Relaxed structures from a DFT study of CHOH adsorbed on Si-terminated HfSi(210) (axes b < c < a)

They can include metastable forms and reference structures, such as a clean host or a free molecule. Learned potentials proposed many of the starting structures, and made any amorphous part.

A slab (CH2Hf24OSi24), relaxed in rev-vdW-DF2 with the first 20 atoms held:
52
Lattice="11.48 0 0 -4.7718 9.3161 0 0 0 22.5" pbc="T T F"
Si 0.788 1.233 6
Si 4.815 4.577 6
Si -1.598 5.891 6
Si 2.429 9.235 6
Hf 9.566 1.217 6.156
Hf 3.223 2.393 6.156
Hf 7.18 5.875 6.156
Hf 0.837 7.051 6.156
Hf 6.514 2.595 6.669
Hf 0.172 3.771 6.669
Hf 4.129 7.253 6.669
Hf -2.214 8.428 6.669
Si 4.923 0.411 6.825
Si 8.95 3.754 6.825
Si 2.537 5.069 6.825
Si 6.564 8.412 6.825
Si 2.329 3.303 8.543
Si 7.395 4.618 8.543
Si -0.057 7.961 8.543
Si 5.009 9.276 8.543
Hf 4.683 4.618 8.749
Hf 2.305 9.289 8.748
Hf 0.735 1.108 8.76
Hf -1.649 5.769 8.768
Hf 4.034 1.337 9.244
Hf 1.638 5.989 9.24
Hf 6.796 7.136 9.245
Hf 9.163 2.485 9.274
Si 4.063 7.191 9.34
Si -2.311 8.42 9.348
Si 6.439 2.543 9.37
Si 0.069 3.753 9.359
Hf 2.251 3.334 11.182
Hf 7.339 4.566 11.182
Hf -0.154 8.004 11.18
Hf 4.929 9.198 11.219
Si -0.142 2.091 11.327
Si 2.532 7.936 11.252
Si 4.95 3.322 11.358
Si -2.542 6.753 11.356
Hf 1.591 0.103 11.621
Hf -0.755 4.806 11.626
Hf 4.361 5.905 11.61
Hf 6.794 1.233 11.689
Si 3.995 1.189 12.061
Si 1.636 5.843 12.074
Si 6.636 7.234 12.059
Si 9.064 2.777 12.164
C 8.77 1.123 13.054
H 9.583 0.702 13.673
O 7.487 1.105 13.819
H 7.328 0.188 14.129

A slab (CH2Hf24OSi24), relaxed in rev-vdW-DF2 with the first 20 atoms held:
52
Lattice="11.48 0 0 -4.7718 9.3161 0 0 0 22.5" pbc="T T F"
Si 0.788 1.233 6
Si 4.815 4.577 6
Si -1.598 5.891 6
Si 2.429 9.235 6
Hf 9.566 1.217 6.156
Hf 3.223 2.393 6.156
Hf 7.18 5.875 6.156
Hf 0.837 7.051 6.156
Hf 6.514 2.595 6.669
Hf 0.172 3.771 6.669
Hf 4.129 7.253 6.669
Hf -2.214 8.428 6.669
Si 4.923 0.411 6.825
Si 8.95 3.754 6.825
Si 2.537 5.069 6.825
Si 6.564 8.412 6.825
Si 2.329 3.303 8.543
Si 7.395 4.618 8.543
Si -0.057 7.961 8.543
Si 5.009 9.276 8.543
Hf 4.69 4.632 8.747
Hf 0.736 1.113 8.767
Hf -1.652 5.766 8.759
Hf 2.297 9.276 8.752
Hf 4.025 1.33 9.234
Hf 9.18 2.479 9.246
Hf 1.647 5.995 9.245
Si 6.448 2.535 9.342
Si 0.073 3.763 9.348
Hf 6.777 7.143 9.27
Si 4.053 7.201 9.376
Si -2.318 8.413 9.355
Hf 2.227 3.342 11.177
Si 4.914 3.272 11.249
Hf 7.301 4.552 11.227
Hf -0.133 7.995 11.18
Hf 4.95 9.226 11.182
Si -2.524 6.752 11.323
Si -0.162 2.096 11.357
Si 2.563 7.98 11.368
Hf 1.634 0.156 11.618
Hf 6.746 1.247 11.61
Hf -0.798 4.762 11.62
Hf 4.397 5.875 11.695
Si 4.021 1.186 12.069
Si 9.015 2.583 12.059
Si 1.605 5.846 12.064
Si 6.694 7.439 12.134
C 6.369 5.817 13.06
H 7.152 5.299 13.648
O 5.083 5.776 13.803
H 4.991 6.585 14.346

A slab (CH2Hf24OSi24), relaxed in rev-vdW-DF2 with the first 20 atoms held:
52
Lattice="11.48 0 0 -4.7718 9.3161 0 0 0 22.5" pbc="T T F"
Si 0.788 1.233 6
Si 4.815 4.577 6
Si -1.598 5.891 6
Si 2.429 9.235 6
Hf 9.566 1.217 6.156
Hf 3.223 2.393 6.156
Hf 7.18 5.875 6.156
Hf 0.837 7.051 6.156
Hf 6.514 2.595 6.669
Hf 0.172 3.771 6.669
Hf 4.129 7.253 6.669
Hf -2.214 8.428 6.669
Si 4.923 0.411 6.825
Si 8.95 3.754 6.825
Si 2.537 5.069 6.825
Si 6.564 8.412 6.825
Si 2.329 3.303 8.543
Si 7.395 4.618 8.543
Si -0.057 7.961 8.543
Si 5.009 9.276 8.543
Hf 4.685 4.609 8.744
Hf -1.644 5.764 8.749
Hf 0.733 1.108 8.777
Hf 2.305 9.273 8.755
Hf 4.031 1.338 9.245
Hf 1.635 5.994 9.247
Hf 6.796 7.137 9.234
Hf 9.186 2.499 9.259
Si 4.066 7.173 9.343
Si -2.307 8.426 9.34
Si 6.458 2.531 9.354
Si 0.092 3.756 9.365
Hf 2.261 3.335 11.184
Hf 7.474 4.513 11.228
Hf -0.128 8.006 11.176
Hf 5.022 9.128 11.188
Si -0.132 2.077 11.341
Si 4.985 3.327 11.331
Si -2.534 6.799 11.26
Si 2.583 7.964 11.347
Hf 1.589 0.09 11.627
Hf 6.681 1.196 11.591
Hf 4.37 5.896 11.614
Hf -0.828 4.789 11.681
Si 3.978 1.189 12.073
Si 9.031 2.28 12.124
Si 1.629 5.843 12.056
Si 6.681 7.184 12.059
C 8.94 3.869 13.103
H 8.051 4.056 13.732
O -1.35 4.462 13.789
H -0.866 3.76 14.266

A slab (CH2Hf24OSi24), relaxed in rev-vdW-DF2 with the first 20 atoms held:
52
Lattice="11.48 0 0 -4.7718 9.3161 0 0 0 22.5" pbc="T T F"
Si 0.788 1.233 6
Si 4.815 4.577 6
Si -1.598 5.891 6
Si 2.429 9.235 6
Hf 9.566 1.217 6.156
Hf 3.223 2.393 6.156
Hf 7.18 5.875 6.156
Hf 0.837 7.051 6.156
Hf 6.514 2.595 6.669
Hf 0.172 3.771 6.669
Hf 4.129 7.253 6.669
Hf -2.214 8.428 6.669
Si 4.923 0.411 6.825
Si 8.95 3.754 6.825
Si 2.537 5.069 6.825
Si 6.564 8.412 6.825
Si 2.329 3.303 8.543
Si 7.395 4.618 8.543
Si -0.057 7.961 8.543
Si 5.009 9.276 8.543
Hf -1.636 5.763 8.75
Hf 0.743 1.097 8.757
Hf 4.687 4.616 8.757
Hf 2.295 9.271 8.757
Hf 4.027 1.346 9.232
Hf 9.174 2.48 9.243
Hf 1.623 5.992 9.28
Hf 6.795 7.147 9.253
Si -2.293 8.414 9.347
Si 6.45 2.526 9.352
Si 0.08 3.748 9.362
Si 4.056 7.182 9.361
Hf 2.256 3.297 11.167
Hf 7.382 4.518 11.182
Hf -0.144 8.023 11.247
Hf 4.999 9.186 11.185
Si 4.965 3.321 11.346
Si -2.546 6.725 11.281
Si 2.59 7.983 11.339
Si -0.139 2.067 11.354
Hf 1.601 0.088 11.615
Hf 6.752 1.241 11.616
Hf 4.428 5.904 11.618
Hf -0.765 4.729 11.719
Si 3.992 1.214 12.054
Si 9.045 2.53 12.06
Si 1.761 5.754 12.098
Si 6.684 7.218 12.075
C 0.27 6.05 13.276
O -0.092 7.483 13.466
H -1.013 7.518 13.795
H 0.539 5.644 14.267

A slab (CH2Hf24OSi24), relaxed in rev-vdW-DF2 with the first 20 atoms held:
52
Lattice="11.48 0 0 -4.7718 9.3161 0 0 0 22.5" pbc="T T F"
Si 0.788 1.233 6
Si 4.815 4.577 6
Si -1.598 5.891 6
Si 2.429 9.235 6
Hf 9.566 1.217 6.156
Hf 3.223 2.393 6.156
Hf 7.18 5.875 6.156
Hf 0.837 7.051 6.156
Hf 6.514 2.595 6.669
Hf 0.172 3.771 6.669
Hf 4.129 7.253 6.669
Hf -2.214 8.428 6.669
Si 4.923 0.411 6.825
Si 8.95 3.754 6.825
Si 2.537 5.069 6.825
Si 6.564 8.412 6.825
Si 2.329 3.303 8.543
Si 7.395 4.618 8.543
Si -0.057 7.961 8.543
Si 5.009 9.276 8.543
Hf 4.68 4.624 8.749
Hf 2.304 9.284 8.741
Hf 0.731 1.105 8.767
Hf -1.647 5.767 8.765
Hf 4.023 1.339 9.238
Hf 1.645 5.994 9.24
Hf 6.796 7.14 9.241
Hf 9.164 2.474 9.293
Si -2.311 8.419 9.345
Si 6.445 2.536 9.369
Si 0.068 3.756 9.356
Si 4.068 7.196 9.351
Hf 2.246 3.348 11.18
Hf 7.345 4.57 11.174
Hf -0.149 8.009 11.175
Si -0.136 2.092 11.347
Si -2.528 6.752 11.345
Si 2.544 7.976 11.281
Hf 4.996 9.164 11.252
Si 4.946 3.336 11.351
Hf 1.6 0.101 11.616
Hf -0.754 4.805 11.62
Hf 4.361 5.912 11.617
Hf 6.757 1.273 11.715
Si 3.988 1.202 12.06
Si 9.046 2.75 12.118
Si 1.634 5.865 12.063
Si 6.675 7.199 12.057
C 8.443 1.324 13.264
O 9.328 0.164 13.467
H 10.133 0.425 13.959
H 8.15 1.724 14.251
